Task: estimate the DFT (r2SCAN) result for an O atom (bonded to 1 Ga and 3 Zn; 2.99 Å from the defect) at interstitial H (charge +1; as a hydroxyl; nearest metals Zn at 2.3 Å, Zn at 2.3 Å, Zn at 2.6 Å, Zn at 2.6 Å and In at 2.8 Å) in amorphous-phase InGaZnO₄ (remark: such values missed their lab check; a learned potential made the glass).
Answer: nuclear quadrupole coupling constant C_Q of ¹⁷O 1.81 MHz and asymmetry ηQ of the quadrupole coupling tensor 0.44